Sr₃Mg₂Zn₇ in R3̄m
functional: r²SCAN
mean atomic volume: 21.7 A^3/atom

V₂O₅ in C2/m
functional: r²SCAN+rVV10
mean Bader atomic volume of vanadium: 6.8 Å3
mean Bader atomic volume of oxygen: 14.3 Å3

HgCo(SCN)₄ in I4̄
functional: r²SCAN
S NQCC (absolute value): 32.5 MHz
highest pure quadrupole resonance frequency of sulfur: 17.6 MHz

LaMgCrSnO₆ in Pc
functional: r²SCAN+U
C44: 79.9 GPa
C55: 87.7 GPa
C66: 92.4 GPa
C15: -0.3 GPa
C25: -0.3 GPa
C35: 1.5 GPa

Y₃CoAg in P1̄
functional: r²SCAN
C11: 71.6 GPa
C12: 50.7 GPa
C13: 37.6 GPa
C22: 69.0 GPa
C23: 43.2 GPa
C33: 90.8 GPa

ilmenite AgSbO3 in R-3
functional: r²SCAN
minimum Sb–O interatomic distance: 1.99 Å
minimum Ag–O interatomic distance: 2.39 Å

CeUO₄ in R3̄m
functional: r²SCAN+U
cerium 5d occupation number per atom: 1.1
cerium 5d band centre (filled states only, valence band top at zero): -5.21 eV
cerium 4f occupation number per atom: 1.1
cerium 4f band centre (filled states only, valence band top at zero): -0.69 eV
uranium 6d occupation number per atom: 1.5
uranium 6d band centre (filled states only, valence band top at zero): -5.70 eV

WMnIr₆ in P4/mmm
functional: r²SCAN
absorption cross section per unit volume of a small sphere in water from 400 to 700 nm: 6.7 μm²/μm³
absorption cross section per unit volume of a small sphere in water from 700 to 1350 nm: 3.3 μm²/μm³

Mg₂GaCr₃S₈ in R3̄m
functional: r²SCAN
electron band mass: 0.46 m0

SrPd₂O₄ in I4₁/a
functional: r²SCAN
site-averaged Pd spin moment (incl. induced contributions): 0.99 Bohr magnetons

K₂PtPaO₆ in Fm3̄m
functional: r²SCAN
mean atomic volume: 14.1 A^3/atom

Ti₄PN₂ in Cmcm
functional: r²SCAN
unscreened plasma energy of the conduction electrons: 2.92 eV
minimum unscreened ħω_p over polarizations: 2.22 eV
LSPR quality factor −ε′/ε″ (λ = 633 nm): 0.19
solar absorptance α_s (opaque): 40 %
T_vis of a 10 nm film: 24 %
average interband ε₂ between 800 and 2500 nm: 46

LiSrLuS3 in C2/m
functional: r²SCAN shifted to the HSE06 gap
long-wavelength index of refraction: 2.25
clamped-ion dielectric permittivity ε(∞): 5.07
n at 589 nm: 2.35
birefringence Δn at long wavelengths: 0.057
Δn at 589 nm: 0.069
Abbe no.: 17

Tl₃AlCr₂Se₆ in C2/m
functional: r²SCAN
formation enthalpy: -0.74 eV/atom

GdZn₃ in Cmcm
functional: r²SCAN
magnetization: 1.20 T
P(E_F): -34 %

PbUCl6 in P-31c
functional: HSE06
highest U on-site moment magnitude within atom-centered spheres: 1.88 Bohr magnetons

Tl6SI4 in P4/mnc
functional: r²SCAN+rVV10 shifted to the HSE06 gap
long-wavelength index of refraction: 2.62
clamped-ion dielectric permittivity ε(∞): 6.84
n at 589 nm: 2.92
birefringence Δn at long wavelengths: 0.073
Δn at 589 nm: 0.219
photon energy hν at the 1 per micron onset of direct absorption: 2.22 eV

hexagonal Cs₂NaFeF₆ in R3̄m
functional: r²SCAN+U shifted to the HSE06 gap
long-wavelength index of refraction: 1.52
clamped-ion dielectric permittivity ε(∞): 2.31
n at 589 nm: 1.53
birefringence Δn at long wavelengths: 0.001
Δn at 589 nm: 0.001
Abbe no.: 63

BaMoO₃ in P4/mmm
functional: r²SCAN+U
elastic shear modulus: 97.8 GPa
Young's modulus (Y): 248 GPa
Poisson's coefficient ν: 0.27
crystal density: 6.89 g/cm^3
bulk modulus B: 175 GPa
universal anisotropy index (5G_V/G_R + K_V/K_R − 6): 0.17
experimental value: BaMoO3 (cubic perovskite, Pm-3m): shear modulus 94 GPa; BaMoO3 (perovskite type, Pm-3m): density 7.079 g/cm³ (X-ray cell volume)

Mg₃RhCu₂In₃ in P6̄2m
functional: r²SCAN
ρ × λ (worst axis): 18.8 ×10⁻¹⁶ Ω m²

AuAlAt₄ in I4̄
functional: r²SCAN+rVV10
density-of-states mass of conduction electrons: 0.18 m0
effective density of states for electrons at T = 300 K: 2e+18 per cm³
energy of the next conduction band above the lowest one: 1.20 eV
valence-band hole effective mass: 1.1 m0
m*_DOS,h: 2.6 m0
N_v at 300 K: 1.1e+20 per cm³

C₄H₈ClCuOS in P2₁/c
functional: r²SCAN+rVV10
formation enthalpy: -0.30 eV/atom

NpBe₁₃ in Fm3̄c
functional: r²SCAN
g(E_F): 0.17 per eV per atom

BaAg₂SiSeS₃ in P1
functional: r²SCAN
mean atomic volume: 24.0 A^3/atom

Rh₄SnSi₃ in Pm
functional: r²SCAN
Drude plasma energy ħΩ_p: 3.49 eV
Fermi velocity v_F (rms): 3.96 ×10⁵ m/s
resistivity–mean free path product (ρλ): 17.0 ×10⁻¹⁶ Ω m²
lowest plasma frequency ω_p: 1.72 eV
maximum plasma frequency: 5.13 eV
figure of merit ρλ along the optimal transport axis: 8.31 ×10⁻¹⁶ Ω m²

Pr2Ta2O7Cl2 in C2/m
functional: r²SCAN
bulk modulus B_0: 139 GPa

Sr2MgPt4Si3 in P-4m2
functional: r²SCAN
minimum Pt–Si interatomic distance: 2.42 Å
minimum Mg–Pt interatomic distance: 2.58 Å
minimum Sr–Pt interatomic distance: 3.27 Å

ZrMnGe₂ in P4/nmm
functional: r²SCAN
Mn NQCC (absolute value): 16.7 MHz
highest pure quadrupole resonance frequency of manganese: 5.02 MHz

MnPdBr₆ in C2/m
functional: r²SCAN+U+rVV10 shifted to the HSE06 gap
theoretical E_onset − E_g: 0.16 eV
photon energy hν at the 10 per micron onset of direct absorption: 1.53 eV
direct optical absorption coefficient α at λ = 589 nm: 40 per μm
limiting efficiency of a 0.5-micrometre-thick solar cell based on the direct absorption spectrum: 27.6 %

Ba₃Ir₄Ga₄ in I4̄3m
functional: r²SCAN
real relative permittivity (n² − k²) at 633 nm: -0.47
Im(ε) at 633 nm: 17

C₁₇H₁₆N₂S in P1̄
functional: r²SCAN+rVV10
C44: 9.4 GPa
C55: 8.3 GPa
C66: 12.9 GPa
C14: -2.2 GPa
C15: -1.8 GPa
C16: -5.0 GPa

Hf2NbCo in P4/mmm
functional: r²SCAN
g(E_F): 0.78 per eV per atom